When Ca4AsBiO (I4mm, No. 107) is calculated with PET-OMat-S+D3(BJ) (machine-learned potential), the lowest optical phonon at the zone centre (negative if imaginary) is 75.55 cm⁻¹, the mean lattice thermal conductivity at 300 K is 2.874 W/(m K), the lattice thermal conductivity across the c axis at 300 K is 3.270 W/(m K), the lattice thermal conductivity along the c axis at 300 K is 2.082 W/(m K) and the mean lattice thermal conductivity at 300 K with a single isotope of each element is 2.894 W/(m K). We ran GGA-PBEsol on Rh2CuAl (P4/mmm) and found that its density of states within about 0.2 eV of the Fermi level is 0.989 states/eV per atom, its mean Fermi velocity is 2.855 10⁵ m/s, its shear modulus (Hill average) is 88.60 GPa, its Young's modulus (Hill average) is 234.1 GPa, its elastic constant C11 is 370.0 GPa and its elastic constant C12 is 102.4 GPa. When Ni2Al3In (Pn-3m, No. 224) is calculated with r²SCAN, the formation energy is -0.33 eV/atom. When Li6PN (P-3m1, No. 164) (2:2 superlattice) is calculated with PET-OMat-S+D3(BJ) (machine-learned potential), the bulk modulus is 53 GPa. We ran r²SCAN on KCP (Cc, No. 9) and found that its computed band gap is 2.96 eV. When Au5Tl (Cmmm, No. 65) is calculated with PET-OMat-S (machine-learned potential) (remark: doubtful: it relaxed to a cell whose proportions differ from the given one's by over 8%; without LO-TO splitting), the highest zone-center phonon frequency is 117 cm-1. We ran mBJ on CsPbInCl6 (P312) and found that its computed smallest direct gap is 4.873 eV. When Heusler Co2FeIn (Fm-3m) is calculated with HSE06, the density of states within about 0.2 eV of the Fermi level is 0.504 states/eV per atom, the spin polarisation near the Fermi level is -55.22 % and the largest spin moment on one atom is 3.349 μB.